First-principles data

[HSE06] Au₆RhZr₂(001) surface (C2/m, no. 12), 12.5 Å thick film: work function Φ = 4.65 eV
[HISS] Ge₂Pd₇Sn (I4/mmm, no. 139): mean density of states in a window of roughly ±0.2 eV centred on EF = 0.276 states/eV per atom
[r²SCAN] Au₃CuIn (P2₁/c, no. 14): formation enthalpy = -0.11 eV/atom
[LDA] Ge₂NSc₂Y₂(100) surface (I4/mmm, no. 139), 8.5 Å thick film (remark: doubtful: it includes the strain energy of another functional's geometry): surface energy γ = 1.65 J m⁻²